Compound & Symmetry & Functional & Remark & E_form [eV per atom] \\
\hline
CaCuSb & P6₃/mmc & PBEsol & - & -0.7 \\
BaCa3Ge2 & Pmc21 & r2SCAN & - & -0.7 \\
InAlTe₂ & R3m & PBEsol & - & -0.3 \\
W4Ru6NiPt & P1 & r2SCAN+rVV10 & - & 0.1 \\
HfPd₂Cu & Pmmn & HSE06 & doubtful: it includes the strain energy of another functional's geometry & -0.7 \\
ZrTi₂Fe₂Cu & I4mm & MS2 & doubtful: it includes the strain energy of another functional's geometry & -0.3 \\
Sr₂Pd₄ZnSi₃ & P-4m2 & PBEsol & - & -0.7 \\
In2Al5GaB2P10 & Cm & PET-OMat-S (machine-learned potential) & - & -0.3 \\